silanol-terminated SiO$_{2}$ (α-cristobalite, (101) face) with 4.9 single ≡Si–OH sites per nm², Al atom (in CH3Al; bonded to C, and to 2 O of the surface) of the adsorbed product of the step O-AlMe2* + H → O-AlMe* + CH4 (earlier: AlMe3 monomer binds at O-H and loses Me as CH4), 0.61 nm⁻² coverage by r2SCAN+rVV10 (remark: the product may have lower forms) → internuclear distance of the aluminum-carbon bond 1.97 Å, smallest r(Al–O) to a substrate atom 1.75 Å, longest adsorbate–surface Al–O bond 2.03 Å, vertical position with respect to the top non-H surface atom prior to adsorption 0.9 Å
4H-silicon carbide, substitutional Al impurity at the C site, polytype 4H, total charge Q = +4, local symmetry Cs by PBEsol at r2SCAN's lattice → shortest Al–C bond length at the defect (96-site supercell, single k-point) 2.002 Å